Calculated properties

rev-vdW-DF2 run on atomic H on Si-terminated IrSi(011) (b < a < c setting) with 8.3 I per nm² preadsorbed, 1.57 nm² cell finished: d_min(H–Ir), adsorbate H to surface Ir = 1.60 angstrom
DFT (r2SCAN) run on a-InGaZnO (In:Ga:Zn = 1:1:2), Zn atom (bonded to 4 O; 2.78 Å from the defect) at interstitial H (charge -1; as H on metal; nearest metals Zn at 1.7 Å, Zn at 1.8 Å, Zn at 2.8 Å, Zn at 3.0 Å and In at 3.0 Å) (remark: not checked against measurements; a learned potential made the glass; usually not the lowest form at this charge; without the cell's charged background, about 0.2 eV higher per unit of positive charge; with the core hole its sign may differ) finished: initial-state chemical shift of the Zn 1s binding energy from its mean in the defect-free film = -0.19 eV, defect-induced initial-state shift in the Zn 1s binding energy of the same atom = -0.18 eV
B3LYP-D4/C-PCM run on the second intermediate in the aqueous oxidation of the Si-Si bond of Si(OH)3-SiH(SiH3)2 (a cluster model of silicon) by peracetic acid, 3 further explicit waters, etchant at 1 mol/L, multistep oxidation; at this point: adduct finished: r(Si–Si_leaving) = 2.360 angstrom
PBEsol ΔSCF on HSE06 geometries run on SiO2/Si0.75Ge0.25(001) strained to Si, Ge atom (bonded to 3 Si at 2.40 to 2.55 Å; 2.0 Å from the defect's centre; 7.3 Å into the Si0.75Ge0.25 from the interface) at a Ge vacancy (charge 0; 6.3 Å into the Si0.75Ge0.25 from the interface) in a stack (remark: atoms' shifts narrowly missed their lab check; one small model of the interface; the alloy is an ordered stand-in) finished: core-hole screening term in the germanium 2p photoemission shift from the mean line inside the Si0.75Ge0.25 before the defect is introduced = -0.30 eV
HSE06 ΔSCF on r2SCAN+rVV10 geometries run on rutile SnO2(110) bearing terminal and bridging OH at 4.7 and 4.7 nm⁻² respectively, N atom (in C4H12N2Sn; bonded to 2 C and Sn; accepting an H bond from O) of the adsorbed product of the step O-H* + O-Sn(NMe2)3* → (O)2Sn(NMe2)2* + HNMe2 (earlier: Sn(NMe2)4 binds at O-H and loses NMe2 as HNMe2), coverage 0.78 per nm² (remark: its lab check passed, but had no case like this; the product may have lower forms) finished: N 1s binding energy (referenced to the vacuum level of the adsorbate-free surface, calibrated to one measured line) = 404.32 eV
r2SCAN+rVV10 run on amorphous InGaZnO4 slab bearing 6.9 OH per square nanometer of surface, band of the skeletal bend at C bonded to three C and N (mixed with the rock of CH3 bonded to C; the highest in wavenumber of 3 such; one mode per cell) at the reacting site before the step O-SiH2(NHtBu)* + H2O → O-SiH2(OH)* + tBuNH2 (earlier: SiH2(NHtBu)2 binds at O-H and loses NHtBu as tBuNH2), 1.2 nm² cell (remark: such values missed their lab check in r2SCAN+rVV10; one small patch, and a learned potential made the glass) finished: band position (harmonic approximation) = 462 cm^-1, harmonic frequency ω of the deuterated analog (D for H) = 390 cm^-1
r2SCAN+rVV10 run on sphalerite-structure AlN:(Sr,Hf) with 12.5 at.% Sr and 12.5 at.% Hf relative to all cations, stress-free, one quasi-random Al36Sr6Hf6N48 cell finished: ECN of Al = 3.9, average first-shell bond length of Al = 1.915 angstrom, ECN of Hf = 3.9, average first-shell bond length of Hf = 2.044 angstrom, ECN of Sr = 4.0, average first-shell bond length of Sr = 2.385 angstrom
harmonic transition-state theory on RPBE//rev-vdW-DF2 run on reaction Cu(Me-amd)* → Cu* + Me-amd* on Al-terminated θ-CuAl2(001), Me-amd: N,N'-dimethylacetamidinate (remark: the surface itself rearranges; the saddle has no imaginary mode on a rigid slab) finished: log10 kb (s⁻¹ per site, unit coverages) at 300 °C = 7.8
rev-vdW-DF2 run on elementary reaction AlH2(Cp)* → AlH(Cp)* + H* at the Al/Ru-terminated (110) face of RuAl (remark: this method puts whole depositions too far uphill; an adsorbate's ring lies on the surface, and has nearly left its metal) finished: reaction energy with each species adsorbed separately = 0.07 eV
DFT (r2SCAN) run on gallium arsenide (GaAs) (F-43m, #216), vacancy on the As sublattice at the Ga core of the perfect 60° dislocation, Burgers vector 1/2⟨110⟩, line along ⟨110⟩, glide plane (111), core structure: glide set, with a 5/7 ring and a single period, one defect per 16.0 Å of line (remark: this method missed its lab check in Si; includes the potential of a charged line, which depends on the cell) finished: binding energy to the dislocation (positive = attractive) for a mid-gap Fermi level, charge state -1 at the core and +1 in the bulk = 2.02 eV, binding energy to the dislocation in charge state +1 (positive = attractive) = 1.39 eV, binding energy to the dislocation in charge state -1 (positive = attractive) = 2.20 eV
RPBE run on NiSi (Pnma), MnP-type structure, axes b < a < c, in uniaxial strain normal to (010), lateral lattice held (remark: not well converged with the k-mesh, so an early peak may not be real; past the first instability in r2SCAN) finished: true stress at 33% elongation = 30.8 GPa, true stress at 33.8% elongation = 30.8 GPa, true stress at 34.5% elongation = 30.7 GPa, true stress at 35.2% elongation = 30.6 GPa, true stress at 35.6% elongation = 30.5 GPa, true stress at 36% elongation = 30.5 GPa
HSE06 on r2SCAN geometries run on heavily doped AlP (F-43m) with 3.12% substitution of Al by Si ([Si] = 7.6×10²⁰ cm⁻³), periodic array of neutral dopants, at the undoped r2SCAN lattice, no spin-orbit coupling (remark: not checked against measurements) finished: ΔEV on doping (host-core aligned) = -0.031 eV, unfolded spectral weight of the valence band maximum = 99 %, silicon character of the valence band edge = 0.3 %, energy shift of the bottom of the conduction band on doping, with the cores of the host atoms lined up = -0.074 eV, spectral weight retained by the conduction band edge = 98 %, silicon character of the conduction band edge = 3.5 %
RPBE//r2SCAN+rVV10 run on α-cristobalite SiO2(101) with 4.9 single silanols per nm², reaction O-AlH2(NMe3)* + H2O → O-AlH(OH)(NMe3)* + H2 (co-reactant's ligand exchange; following O-H* + AlH3(NMe3) → O-AlH2(NMe3)* + H2; the grafted Al is bonded to one O of the surface), 1.63 nm² cell (remark: not checked against measurements) finished: pre-reaction adsorption energy (negative = energetically favorable) = -0.40 eV, reaction energy with reactants and products at infinite separation = -1.20 eV, ΔE_rxn from separated reactants to products still adsorbed on the surface = -1.16 eV, gaseous product desorption energy = -0.04 eV
hybrid DFT (HSE06) run on monoclinic HfO2 (P21/c), C on O's site next to W on Hf's site, charge -1, spin 1/2, on the O site with 4 Hf at a mean 2.20 Å, about C1 symmetry finished: spin population summed over all C atoms = -0.06 electrons, spin population summed over all Hf atoms = 0.02 electrons, spin population summed over all O atoms = 0.21 electrons, spin population summed over all W atoms = 0.83 electrons
DFT (r2SCAN) run on H_i defect in amorphous Al-Sn-Zn oxide, cation ratio Al:Sn:Zn = 1:2:4, charge -1, with H bonded to Zn at 1.80 Å, Sn at 1.83 Å, and 2.57 Å from the nearest O (remark: a learned potential made the glass; this method's wavenumbers just missed their lab check) finished: highest-frequency H vibrational mode (harmonic) = 1428 cm^-1, Bader net charge on hydrogen = -0.41 e
r2SCAN+rVV10 run on freestanding Hf0.5Zr0.5O2 membrane with (111) faces and 6 cation layers, derived from the polar oIII polymorph (Pca2_1), polar axis c, Hf and Zr in alternate planes, 1×2 cell, with 2 × (OH⁻ added on the positive face and H⁺ added on the negative face), doped with 2 Y for Hf and 1 O vacancy per 91 Å² cell, dopants in the outermost cation layer at the polarization's negative face (remark: this method missed its lab check; includes a lasting rearrangement of the host) finished: dopant segregation energy E_seg referenced to the film's middle layers (negative when segregation is favoured) = -1.438 eV per Y
DD-r2SCAN run on α-alumina, W at an interstitial site (W_i), net spin 1 μB at charge +1 and 0 μB at charge 0 finished: donor level (0/+) above Ev = 7.47 eV, donor level (0/+) below Ec = 2.68 eV
r2SCAN+rVV10 run on bare (110) face of InP, reaction In(CH3)3(g) → In(CH3)2* + CH3* (dissociative adsorption; In(CH3)2 goes to the P atom and CH3 to the In atom) at two top atoms that face each other across a trough (bare In and bare P), 1.47 nm² cell (remark: the saddle covers only a later part of the step; the saddle may be that of another motion) finished: change in the slab's outward dipole per supercell on going from the initial surface to the saddle point = 0.40 e Å
DFT (r2SCAN) run on an extra Ti atom in amorphous SiOₓ with x = 1.5, mean over cells' lowest sites (remark: not checked against measurements; the glass is a bond-switching model; inside a band) finished: triple donor level (2+/3+) above Ev = -1.29 eV
DFT (r2SCAN) run on amorphous In-Zn-O with In:Zn = 1:3, O atom (bonded to 2 In and 2 Zn; 3.06 Å from the defect) at an O vacancy (charge +2; the missing O was bonded to 4 Zn; nearest metals Zn at 1.9 Å, Zn at 2.1 Å, Zn at 2.4 Å, Zn at 2.9 Å and Zn at 2.9 Å) (remark: not checked against measurements; a learned potential made the glass; without the cell's charged background, about 0.2 eV higher per unit of positive charge; with the core hole its sign may differ) finished: initial-state chemical shift of the O 1s binding energy from its mean in the defect-free film = 0.48 eV, defect-induced initial-state shift in the O 1s binding energy of the same atom = 0.24 eV
RPBE on r2SCAN geometries run on free sheet of graphene, one impact of a neutral 5 eV H atom, incident along the normal, on a line that passes 1.10 Å from C at the top and 1.11 Å from C at the top, slab at 0 K, at the moment of the greatest force on the projectile (remark: not checked against measurements; one trajectory, not a mean) finished: potential energy with respect to the substrate at rest and the projectile at infinite separation = 3.52 eV
DLPNO-CCSD(T)/CBS//B3LYP-D4 plus ωB97M-V/SMD solvation run on Si–O bond hydrolysis of Si(OH)3-OH in water, 1 further explicit water, in pure water, associative path (remark: this method missed its lab check) finished: Gibbs free energy of the reactant complex relative to the separated reactants at 25 °C = 13.5 kJ/mol, ΔG_TS1 relative to the sum of the isolated reactants (Si–O bond making, T = 25 °C) = 69.1 kJ/mol, relative Gibbs energy of the intermediate adduct (25 °C, separated reactants taken as zero) = 64.6 kJ/mol, Gibbs free energy of TS2 (Si–O bond cleavage with 2 H transfers) relative to the separated reactants at 25 °C = 115.0 kJ/mol, Gibbs free energy change from the separated reactants to the product complex at 25 °C = 13.7 kJ/mol
DFT (r2SCAN) run on grain boundary diffusion of C along the Σ7 (321)[-111] symmetric tilt boundary in fcc Cu (remark: this method missed its lab check) finished: excess energy of C on a substitutional site over the most favorable C configuration there = 0.32 eV, energy of C in the interstitial position above its ground-state configuration there = 0.00 eV
ωB97M-V/SMD//B3LYP-D4 run on oxidation of the Ge–Si bond in the SiGe cluster model Ge(SiH3)2(OH)-SiH3 by ClO⁻ in water, 3 further explicit waters, etchant at 1 mol/L, multistep oxidation (remark: this method missed its lab check) finished: Gibbs free energy of the reactant complex relative to the separated reactants at 25 °C = 20.7 kJ/mol, ΔG_TS1 relative to the sum of the isolated reactants (Si–O bond making, T = 25 °C) = 38.5 kJ/mol, Gibbs free energy of the intermediate (bond intact) relative to the separated reactants at 25 °C = 29.8 kJ/mol, Gibbs energy of the second transition state relative to the separated reactants (Ge-O forms, Ge-Si breaks and O-Cl breaks, 25 °C) = 38.8 kJ/mol, Gibbs free energy change from the separated reactants to the product complex at 25 °C = -404.1 kJ/mol